| Crystal | Space group | System | Method | Result |
|---|---|---|---|---|
| AgInSe₂O₈ | C2/m | - | optB86b-vdW | computed band gap 1.25 eV |
| ZrTi3N2 | Imma | - | PBEsol | DOS near EF (about ±0.4 eV) 0.533 states/eV per atom |
| AlBr₂I | P1̄ | at 2 GPa | rVV10 | cell volume per atom 30.9 A^3/atom |
| ordered Sc₀.₆Ga₀.₄N | R3̄m | - | r2SCAN | volumetric mass density 5.412 g cm⁻³; average nearest-neighbor distance 2.182 Å; length of lattice vector a 3.126 Å; cell parameter along the c axis 37.45 Å; average distance from the Ga site to its 6 nearest neighbors 2.158 Å |